With rVV10, we obtain for monoclinic Zr3S3SeTe2 [Cm, monoclinic] (under biaxial strain of -3% in the (001) plane) an energy relative to the unstrained cell of 20.19 meV/atom and a mean in-plane stress, positive in tension of -4.003 GPa.